Calculated properties

monoclinic Cu2Ga2TeS3 (space group C2) was studied in r2SCAN, where its Cu RMS displacement per axis at 298 K equals 0.121 Å, its Ga RMS displacement per axis at 298 K equals 0.094 Å, its Te RMS displacement per axis at 298 K equals 0.090 Å and its S RMS displacement per axis at 298 K equals 0.091 Å.
monoclinic SmZrF7 (space group P2_1) was studied in r2SCAN, where its Sm RMS displacement per axis at 298 K equals 0.077 Å, its Zr RMS displacement per axis at 298 K equals 0.077 Å and its F RMS displacement per axis at 298 K equals 0.144 Å.
tetragonal BaAgSF (space group P4/nmm) was studied in r2SCAN, where its Ag RMS displacement per axis at 298 K equals 0.150 Å, its Ba RMS displacement per axis at 298 K equals 0.096 Å, its S RMS displacement per axis at 298 K equals 0.106 Å and its F RMS displacement per axis at 298 K equals 0.111 Å.
orthorhombic GaRhSe3 (space group Pnma) was studied in r²SCAN+rVV10, where its Ga RMS displacement per axis at 298 K equals 0.106 Å, its Rh RMS displacement per axis at 298 K equals 0.079 Å and its Se RMS displacement per axis at 298 K equals 0.095 Å.
trigonal Ca2NiMnO6 (space group P312) was studied in r²SCAN+U, where its Ca RMS displacement per axis at 298 K equals 0.078 Å, its Ni RMS displacement per axis at 298 K equals 0.063 Å, its Mn RMS displacement per axis at 298 K equals 0.065 Å and its O RMS displacement per axis at 298 K equals 0.083 Å.
Within r²SCAN+rVV10, SrCuScTe2Se (space group Cmcm) is found to have a Sr RMS displacement per axis at 298 K of 0.108 Å, a Cu RMS displacement per axis at 298 K of 0.126 Å, a Sc RMS displacement per axis at 298 K of 0.099 Å, a Te RMS displacement per axis at 298 K of 0.093 Å and a Se RMS displacement per axis at 298 K of 0.093 Å.
Within r2SCAN, tetragonal Cr5Ge3 (space group I4/mcm) is found to have a Cr RMS displacement per axis at 298 K of 0.093 Å and a Ge RMS displacement per axis at 298 K of 0.084 Å.
YCuOTe (space group P4/nmm) was studied in r2SCAN, where its Y RMS displacement per axis at 298 K equals 0.081 Å, its Cu RMS displacement per axis at 298 K equals 0.152 Å, its O RMS displacement per axis at 298 K equals 0.084 Å and its Te RMS displacement per axis at 298 K equals 0.105 Å.